Computed values

Crystal; Symmetry; Method; Density [g/cm³]; Energy above competing phases [meV/atom]
monoclinic Cu4URuV6O24; P2_1/c; r2SCAN+U+rVV10; 5.52; 59